{"formula": "NbMo", "sg": "Pm-3m, #221", "xc": "r2SCAN", "TDDFT reflectance at 58.4 nm [%]": 28.7, "TDDFT reflectance at 30.4 nm [%]": 6.39, "absorption length at 58.4 nm (TDDFT) [nm]": 7.6, "absorption length at 30.4 nm (TDDFT) [nm]": 4.9}